Computed values

| Crystal | System | Functional | Remark | Potential energy change ΔE_pot from the resting slab and far-off projectile [eV] |
|---|---|---|---|---|
| clean (100) surface of tungsten | one impact of a neutral 8 eV He atom, incident along the normal, on a line that passes 1.19 Å from W at the top and 1.11 Å from W 1.5 Å below the top, slab at 0 K, at the moment of the greatest force on the projectile | PBEsol on r2SCAN geometries | not checked against measurements; one trajectory, not a mean | 3.69 |
| adsorbate-free monoclinic HfO2(-111) | one impact of a neutral 35 eV Ar atom, incident along the normal, on a line that passes 0.80 Å from O 1.2 Å below the top and 1.59 Å from Hf 1.2 Å below the top, slab at 0 K, at the moment of the greatest force on the projectile | r2SCAN meta-GGA | not checked against measurements; one trajectory, not a mean | 16.72 |
| clean (111) surface of platinum | one impact of a neutral 14.3 eV Xe atom, 45° off-normal incidence, aimed along a line 1.40 Å from one top-layer Pt atom and 1.12 Å from another, substrate temperature 0 K, at the instant of maximum force on the projectile | PBEsol on r2SCAN geometries | not checked against measurements; one trajectory, not a mean | 4.64 |
| surface obtained by adding 10.2 Cl atoms per nm² to pristine Si(100) with tilted dimers in p(2×2) order | one impact of a neutral 25 eV Ar atom, incident along the normal, aimed at a point 0.1 Å from the highest Si atom, on a line that passes 1.85 Å from Cl 1.0 Å above the top and 0.10 Å from Si at the top, slab at 0 K, at the moment of the greatest force on the projectile | PBEsol on r2SCAN geometries | not checked against measurements; one trajectory, not a mean | 14.39 |